Simulation summary

the gas-phase reaction Mn(CO)5 → Mn(CO)4 + CO by a collision-limit estimate on r2SCAN-D4//PBE0-D3(BJ) (remark: not checked against measurements; a ground state's spin is unsure) → upper-bound log10 k(p→∞) at 200 °C, with k in s⁻¹ -3.6, upper-bound log10 k(p→∞) at 300 °C, with k in s⁻¹ 0.2, upper-bound log10 k(p→∞) at 400 °C, with k in s⁻¹ 2.9
ring-C6 adsorbed on Si-terminated PtSi(011) (axes b < a < c), ring-C6: a ring of bare carbon atoms by rev-vdW-DF2 → minimum adsorbate–surface C–Si distance 1.93 Å, minimum adsorbate–surface C–Pt distance 2.20 Å, longest intra-adsorbate C-C bond length 1.49 Å
gaseous V(OiPr)3, name: triisopropoxovanadium by ωB97X-D3(BJ) → minimum V–O distance between central atom and ligand 1.761 Å, center-to-ligand d$_{max}$(V–O) 1.795 Å, O-V-O bond angle (min.) 113 deg, largest O–V–O bond angle 125 deg
gas-phase dissociation PdMe → Pd + CH3 by ωB97M-V//ωB97X-D3(BJ) (remark: not checked against measurements) → BDE at 0 K 1.66 eV
gas-phase reaction Al(iPr-amd)Cl2 → AlHCl2 + CH3CH(CH3)NC(CH3)NC(CH3)CH3, iPr-amd: N,N'-diisopropylacetamidinate by rev-vdW-DF2//PBE0-D3(BJ) (remark: the same calculation in ωB97M-V missed its lab check on main-group barriers; the saddle lies below the separated products; a bond opens before this saddle, over an unknown barrier) → Eyring activation enthalpy at 298 K (single step) 161.1 kJ mol⁻¹
TiO$_{2}$(101) (anatase, clean surface), ordered monolayer of the sulfonic acid C12H26O3S (R-SO3H → RSO3* + H*, R = dodecyl, H* on a surface anion), coverage 2.58 molecules nm⁻², 1 per surface cell by BEEF-vdW on rev-vdW-DF2 geometries (remark: not checked against measurements) → per-molecule reaction energy ΔE$_{r}$ (from the uncoated surface and gaseous reactant, ΔE$_{r}$ < 0 favorable) -2.21 eV
Pt-Al compound Pt$_{2}$Al (Pmma, no. 51), r2SCAN-relaxed structure, b < c < a by LAK → specific Sharvin conductance, (001) plane 0.112 ×10¹⁵ S/m², specific Sharvin conductance, (100) plane 0.141 ×10¹⁵ S/m², specific Sharvin conductance, (010) plane 0.163 ×10¹⁵ S/m², specific Sharvin conductance, (110) plane 0.164 ×10¹⁵ S/m², specific Sharvin conductance, (101) plane 0.118 ×10¹⁵ S/m², specific Sharvin conductance, (011) plane 0.155 ×10¹⁵ S/m²
ZrO$_{2}$:Mg (Pca2₁, 3.12% cation-site substitution, 1.56% of O sites vacant for charge balance), (111)-oriented film at -1% epitaxial strain, biaxial, one Zr$_{31}$MgO$_{63}$ special quasirandom structure, uniform switching through the Pbcm phase, oxygen ions passing through the cation planes by DFT (r2SCAN) (remark: the same calculation in r2SCAN+rVV10 missed its lab check; real films switch at far lower fields) → forward intrinsic coercive field (maximum-slope estimate from the switching path) 14.2 MV/cm, E$_{c}$ (intrinsic, max. path slope, backward) 14.2 MV/cm
bare MgO(100), Cl atom (bonded to Al, and to Mg of the surface; one of 2 alike) of intact adsorbed AlCl3, coverage 0.71 per nm² by r2SCAN+rVV10 → chlorine–aluminum bond length 2.15 Å, length of the Cl-Mg bond to the substrate 2.67 Å, height above the topmost non-hydrogen atom of the adsorbate-free surface 2.7 Å
Na-Y co-doped wurtzite ZnO with 8.33% Na and 8.33% Y on the cation sites, fully relaxed, single Zn$_{40}$Na$_{4}$Y$_{4}$O$_{48}$ SQS, single domain by hybrid DFT (HSE06) (remark: not checked against measurements) → C11 181 GPa, C12 106 GPa, C13 93 GPa, C33 157 GPa, C44 38 GPa
Y-doped m-ZrO$_{2}$ (P21/c), 6.25 cat% Y, with 1.56% compensating O vacancies, +2% biaxial strain relative to the polar phase's (111) plane, lowest-energy orientation for this phase, one Zr$_{30}$Y$_{2}$O$_{63}$ SQS cell by DFT (r2SCAN) (remark: not checked against measurements) → relative energy with respect to the ferroelectric Pca2_1 film -3.5 meV per formula unit
amorphous InGaO_x (In/Ga = 1/1), In atom (with a share of the trapped electrons; neighbours O at 2.16, 2.18, 2.23 and 2.32 Å; nearest metal In at 2.94 Å; 2.05 Å from the defect) at an O vacancy (charge 0; the missing O was bonded to 4 In; nearest metals In at 1.7 Å, In at 2.1 Å, In at 2.5 Å, In at 2.6 Å and Ga at 3.8 Å) by r2SCAN ΔSCF (remark: not checked against measurements; a learned potential made the glass; includes a lasting rearrangement of the glass) → ΔE$_{B}$(In 3d) with respect to the pristine-film In average -0.45 eV
C2H6 adsorbed on β-Si3N4(0001) with 6.0 OH and 6.0 NH per nm², coverage 0.67 per nm², intact by r2SCAN+rVV10 (remark: the surface is metastable, as it has a lower form) → surface deformation energy 0.00 eV, distortion energy of the adsorbate, E$_{dist}$,ads 0.00 eV, interaction term of the adsorption energy, with adsorbate and surface in their deformed geometries -0.27 eV, nonlocal dispersion contribution to the adsorption energy -0.18 eV
uncovered (-111) face of HfO$_{2}$ in the monoclinic phase, one impact of a neutral 5 eV F atom, incident along the normal, aimed at a point 0.1 Å from the highest Hf atom, on a line that passes 1.69 Å from O at the top and 0.10 Å from Hf 0.9 Å below the top, slab at 0 K, at the moment of the greatest force on the projectile by DFT (r2SCAN) (remark: not checked against measurements; one trajectory, not a mean) → potential energy referenced to the undisturbed surface and a distant projectile 4.04 eV
C14 YOs2 (P63/mmc), r2SCAN structure by DFT (r2SCAN) → resistivity–mean free path product for transport along a, constant-λ approximation 12.7 ×10⁻¹⁶ Ω m², product of bulk resistivity and electron mean free path for current along c, with constant mean free path 7.78 ×10⁻¹⁶ Ω m², ρ$_{0λ}$ from the directionally averaged conductivity in the constant-mean-free-path approximation 10.5 ×10⁻¹⁶ Ω m²
hydroxylated α-cristobalite SiO$_{2}$(101) (single silanols, 4.9 OH/nm²), band of the symmetric Si-O stretch of O bonded to two Si (mixed with the skeletal bend at Si bonded to C and three O; motion of the slab's own bonds; one mode per cell) at the reacting site after the step O-H* + Si(nPr)(OMe)3 → O-Si(nPr)(OMe)2* + MeOH, 1.6 nm² surface cell by rev-vdW-DF2 (remark: the product may have lower forms) → average length of the stretching bonds 1.629 Å
Cr(CO)$_{6}$ on (2×1) Si$_{0.5}$Ge$_{0.5}$(100) with the dimer dangling bonds saturated by hydrogen, one H per dimer atom, intact molecule, surface coverage 0.82 nm^-2 by HSE06-D3//r2SCAN+rVV10 (remark: not checked against measurements; one random arrangement of the alloy) → adsorption energy, defined as E(adsorbate/surface) − E(surface) − E(free adsorbate) -0.54 eV
gas-phase reaction Sb(SiMe3)3 + HF → Sb(SiMe3)2F + SiHMe3 by transition-state theory on CCSD(T)//PBE0-D3(BJ) (remark: not checked against measurements; the barrier from the reactants' complex may be much higher) → common logarithm of the pseudo-unimolecular rate constant in s⁻¹ at 200 °C with the co-reactant at 100 Pa -19.3, common logarithm of the pseudo-unimolecular rate constant in s⁻¹ at 300 °C with the co-reactant at 100 Pa -15.4, common logarithm of the pseudo-unimolecular rate constant in s⁻¹ at 400 °C with the co-reactant at 100 Pa -12.5
bare NiSi(010), in the setting Pnma, whose b is the shortest axis, N atom (bonded to 2 H and C) of intact adsorbed aniline, coverage 0.89 per nm² by r2SCAN ΔSCF on r2SCAN+rVV10 geometries (remark: its lab check passed, but had no case like this; the thin slab distorts; the surface is metastable, as it has a lower form) → BE(N 1s) relative to the Fermi edge with single-line experimental calibration 400.02 eV
polar orthorhombic (Pca21) HfO2 with Er on 6.25% of the cation sites and compensating vacancies on 1.56% of the O sites, stress-free, one quasi-random Hf30Er2O63 cell, uniform polarization reversal with oxygen crossing the cation planes, through Pbcm by HSE06 on r2SCAN+rVV10 geometries (remark: 4f levels left out) → theoretical band-gap energy (at the transition state) 4.76 eV
bare TiN(100) slab, reaction Si(nPr)(OMe)3 → C6H15O3Si* + H* (by C-H scission, with the H going to the surface's N; Si(nPr)(OMe)3 = trimethoxy(propyl)silane), surface cell area 1.16 nm² by rev-vdW-DF2//r2SCAN+rVV10 (remark: not checked against measurements) → final-state energy with products adsorbed, relative to reactants at infinite separation -0.64 eV
inner-sphere complexation of [TiF$_{2}$(H$_{2}$O)$_{4}$]²⁺ with F⁻ in water to give [TiF$_{3}$(H$_{2}$O)$_{3}$]⁺ and H$_{2}$O by PBE0-D3(BJ)/SMD//B3LYP-D4 with no outer waters (remark: the same calculation in ωB97M-V/SMD missed its lab check; the method's mean absolute error on like measurements is 8.8 log units) → log10 of the association constant at 25 °C 31.6
amorphous Al$_{2}$O$_{3}$ network, one H2 molecule, most stable site in a single supercell, center 2.56 Å from the nearest unperturbed host atom, shortest guest–host distance d(H–O) = 2.28 Å by r2SCAN+rVV10 (remark: not checked against measurements; a learned potential made the glass) → dissolution energy (referenced to the free gas, negative if favorable) 0.08 eV, zero-point energy correction to the solution energy 0.13 eV
planar-constrained hexagonal h-GaN with 8.33% of the cations replaced by Ca and 8.33% by Zr, stress-free, Ga$_{40}$Ca$_{4}$Zr$_{4}$N$_{48}$ SQS supercell, one configuration by r2SCAN+rVV10 (remark: not checked against measurements) → energy difference from the wurtzite phase, E − E$_{wurtzite}$ 340.0 meV per formula unit